Compound, Space group, Case, Method, Remark, net spin moment [μ_B/atom]
FeIr5(010) surface, "Cm, #8", 4.1 Å film, r²SCAN, -, 0.7
HfNbMn2, Fm-3m, -, r²SCAN, -, 0.1
CuMnBiSe3(010) surface, "P2_1/m, #11", 5.9 Å film, HISS, not the ground state, 0.6
PbMn2Cl6, "P-31m, #162", -, SOGGA, -, 1.1
UCuGa(10-10) surface, "P6_3/mmc, #194", 11.9 Å film, GGA-PBEsol, -, 0.9
Fe8Ir, I4/mmm, "(110) surface, 12.1 Å film", N12, -, 2.4
Cs2InCrI6(110) surface, "Fm-3m, #225", 12.5 Å film, GGA-PBEsol, not the ground state, 0.3
MnAsS4, "C2/m, #12", "sheet, 1 layer", r2SCAN+rVV10, -, 0.4